Crystal  Symmetry  Case  Method  Average phonon thermal conductivity at 300 K from Boltzmann transport with an ML potential [W/(m·K)]  Lattice thermal conductivity along the most conductive direction at 300 K from the Boltzmann transport equation with a machine-learned potential [W/(m·K)]  MLIP-BTE phonon thermal conductivity at 300 K, minimised over all directions [W/(m·K)]  Lattice thermal conductivity anisotropy ratio κ_max/κ_min at 300 K (BTE, machine-learned potential)  κL,avg (300 K, isotopically pure, BTE, MLIP) [W/(m·K)]  Mean ratio of phonon linewidth to phonon frequency at 300 K from the Boltzmann equation with MLIP force constants [%]
Ba3GaN3  Pnma  temperature: 300  Boltzmann equation in PET-MAD, on a structure that the potential relaxed and DFT didn't  1.40  1.83  1.14  1.61  1.40  4.48
CaLiN  P2_13, no. 198  temperature: 300  Boltzmann equation in PET-MAD, on a structure that the potential relaxed and DFT didn't  6.13  6.13  6.13  1.00  6.20  2.17